gas-phase dissociative electron attachment e⁻ + SiMe2I2 → SiMe2I⁻ + I
functional: B2GP-PLYP-D3(BJ)//ωB97X-D3(BJ)
remark: not checked against measurements
0 K thermochemical threshold energy: 1.55 eV